Ga2AuAg7Sb [#8] | DFT (PBEsol) | density of states within about 0.4 eV of the Fermi level: 0.309 states/eV per atom
AgCo2S4 [#227] | r2SCAN meta-GGA | density of states within about 0.4 eV of the Fermi level: 0.481 states/eV per atom
MnTi2CrZr2 [#63] | DFT-LDA | density of states within about 0.4 eV of the Fermi level: 1.115 states/eV per atom
Fe3CoPtNi7 [Pmmm], -0.5% biaxial strain in the (001) plane | r2SCAN meta-GGA | density of states within about 0.4 eV of the Fermi level: 0.564 states/eV per atom | spin polarisation near the Fermi level: -50.42 % | largest spin moment on one atom: 3.136 μB
V6PdPtSi4 [#6], -2% uniaxial strain along [010] | DFT (PBEsol) | density of states within about 0.4 eV of the Fermi level: 0.775 states/eV per atom | energy relative to the unstrained cell: 2.441 meV/atom | uniaxial stress, positive in tension: -2.603 GPa
PtCo2PdGe2 [#38], at 3 GPa | HSE12s | density of states within about 0.4 eV of the Fermi level: 0.237 states/eV per atom | largest spin moment on one atom: 1.891 μB
Cr2FeSrO8 [#164], +1% uniaxial strain along [11-20] | mTASK | density of states within about 0.4 eV of the Fermi level: 0.264 states/eV per atom | spin polarisation near the Fermi level: -99.96 % | largest spin moment on one atom: 4.129 μB
Co12Mo2WTa [#187], +1% biaxial strain in the (0001) plane | r2SCAN meta-GGA | density of states within about 0.4 eV of the Fermi level: 0.660 states/eV per atom | spin polarisation near the Fermi level: -4.23 % | largest spin moment on one atom: 0.656 μB | energy relative to the unstrained cell: 3.683 meV/atom | mean in-plane stress, positive in tension: 5.480 GPa
Mo2WO8 [#164] | LAK | density of states within about 0.4 eV of the Fermi level: 0.276 states/eV per atom
NiCo5S8 [#216] | DFT-LDA | density of states within about 0.4 eV of the Fermi level: 0.635 states/eV per atom
MoCuO4 [#125] | MS-PBEl | density of states within about 0.4 eV of the Fermi level: 0.501 states/eV per atom | spin polarisation near the Fermi level: -84.11 % | largest spin moment on one atom: 0.618 μB
La4Ni3O8 [I4/mmm], at 8 GPa | DFT (PBEsol) | density of states within about 0.4 eV of the Fermi level: 0.290 states/eV per atom
ZrTaCSn [#164] | LAK | density of states within about 0.4 eV of the Fermi level: 0.357 states/eV per atom
Sb2As2Te3 [#6], at 6 GPa | r²SCAN+D3(BJ) (remark: doubtful: the k-mesh, or the interpolation on it, may be too coarse) | density of states within about 0.4 eV of the Fermi level: 0.193 states/eV per atom
In5GaN5As [Cm], -1% biaxial strain in the (001) plane | DFT-LDA | density of states within about 0.4 eV of the Fermi level: 0.074 states/eV per atom
MoCuSe4 [#1], P1 order with 50% unlike pairs | HSE06 hybrid DFT | density of states within about 0.4 eV of the Fermi level: 0.377 states/eV per atom